Formula  System  Method  Remark  Result
the reaction Ta(N(CH3)2)5(g) + Si2H6(g) → TaSi2(s) + 5 CH3NCH2(g) + 11/2 H2(g)  -  ωB97M(2) with measured sublimation enthalpies and rev-vdW-DF2's formation energy of the solid  the same calculation in ωB97M-V missed its lab check  ΔH$_{rxn}$(298 K) 4.73 eV
Si$_{32}$C$_{16}$O$_{48}$H$_{32}$ supercell representing OSG (SiCOH) with one CH$_2$ bridge per three oxygen bridges  reaction Si-C + HCl → Si-Cl + H-C of one molecule with one Si-C bond, at one 1.87 Å bond picked for a low transition state, with the attacked Si bonded to 2 O and 2 C, and the leaving C to 2 H and 2 Si at angles of 109°, 110° and 111° to the bond, before the molecule comes  r2SCAN+rVV10  the glass is a bond-switching model  net Bader charge of the silicon atom under attack 3.04 e; Bader charge on the leaving C atom -1.44 e
first transition state in the aqueous cleavage of the Si-O bond of Si(NH2)(OH)2-OSiH3 (a cluster model of silicon oxynitride) by OH⁻  3 further explicit waters, etchant at 1 mol/L, associative path; at this point: Si-O forms and H transfer  B3LYP-D4/C-PCM  -  length of the Si–O bond to the leaving group 1.662 Å; imaginary frequency magnitude 131 1/cm; internuclear distance of the nascent Si–O bond 2.488 Å; forming bond–leaving group bond angle 178 deg
beta-Si$_3$N$_4$  As$_{\mathrm{N}}$, charge 0, on the N site with 3 Si at 1.73 to 1.74 Å, atom: As with 3 Si at 2.16 to 2.19 Å and 2 N at 2.78 to 2.79 Å, part of the defect  r2SCAN ΔSCF  such values missed their lab check  As 3d core-level shift with respect to As_Si in the +1 charge state -5.11 eV; As 3d initial-state CLS vs. As_Si (q = +1) -5.26 eV; core-hole screening contribution to the As 3d binding-energy shift with respect to substitutional As_Si with charge +1 0.15 eV
Cu⁻ production from gas-phase CuS by electron attachment with S atom loss  -  B2GP-PLYP-D3(BJ)//ωB97X-D3(BJ)  not checked against measurements  thermodynamic threshold (T = 0 K) 1.75 eV
gaseous CoCl(CO)  name: carbonylchlorocobalt  ωB97M-V//ωB97X-D3(BJ)  not checked against measurements; unsure, as CCSD(T) disagrees; spin-contaminated  electron affinity (adiabatic) 1.63 eV
half-monolayer (2×1) phase of O in triply coordinated sites on Mo(110)  surface Mo atom (bonded to O and 10 Mo, and to Cl of the adsorbate; 1.1 Å below the adsorbate-free surface's top heavy atom; one of 2 alike) beside reacted SiH2Cl2 (split into ClH2Si (on O) and Cl (on Mo)), θ = 0.89 nm⁻²  r2SCAN+rVV10  other products may be lower  molybdenum–oxygen bond length 2.07 Å; shortest Mo–Mo bond length 2.61 Å; largest bonded Mo–Mo distance 3.23 Å; Mo–Cl(ads) bond length 2.68 Å
amorphous indium gallium zinc oxide with an atomic ratio of In:Ga:Zn = 4:2:3  O atom (bonded to 3 In and 1 Zn; 3.95 Å from the defect) at an O vacancy (charge 0; the missing O was bonded to 4 In; nearest metals In at 2.2 Å, In at 2.2 Å, In at 2.4 Å, In at 2.4 Å and In at 3.1 Å)  HSE06 on r2SCAN geometries  such values missed their lab check; a learned potential made the glass  oxygen-17 quadrupolar coupling C_Q 3.24 MHz